[r²SCAN] LaPdPtIn (R3m): mean Bader basin volume (La) = 21.6 Å³, mean Bader basin volume (Pd) = 22.4 Å³, mean Bader basin volume (Pt) = 25.9 Å³, mean Bader basin volume (In) = 19.5 Å³
[r²SCAN] WCrP2 (Pmc21): mean Bader basin volume (W) = 13.8 Å³, mean Bader basin volume (Cr) = 9.6 Å³, mean Bader basin volume (P) = 15.8 Å³
[r2SCAN+U] NaTlUCl6 (P-31c): mean Bader basin volume (Na) = 9.3 Å³, mean Bader basin volume (Tl) = 34.3 Å³, mean Bader basin volume (U) = 19.1 Å³, mean Bader basin volume (Cl) = 36.5 Å³
[r2SCAN+rVV10] C14H32Cl8Fe2N4O6 (P-1): mean Bader basin volume (N) = 8.7 Å³, mean Bader basin volume (H) = 4.8 Å³, mean Bader basin volume (Fe) = 8.8 Å³, mean Bader basin volume (C) = 7.5 Å³, mean Bader basin volume (O) = 16.0 Å³, mean Bader basin volume (Cl) = 31.8 Å³